First-principles data

1. a shorted capacitor of tetragonal (P4mm) KNbO3 (001) between LaO-ended LaNiO3(001) electrodes, 17 cation planes thick, ending in NbO2, cubic perovskite LaNiO3 strained to fit the film, started as one domain, polarity named as it started, planes counted from the interface that the polarization points away from: r²SCAN+rVV10 (remark: not checked against measurements; the film split into two opposed domains, so its polarization and field are only means) plane-resolved DOS at E = EF in cation plane no. 13 0.79 per eV per cation, plane-resolved DOS at E = EF in cation plane no. 14 0.0085 per eV per cation, plane-resolved DOS at E = EF in cation plane no. 15 0.49 per eV per cation, plane-resolved DOS at E = EF in cation plane no. 16 0.0056 per eV per cation, plane-resolved DOS at E = EF in cation plane no. 17 0.48 per eV per cation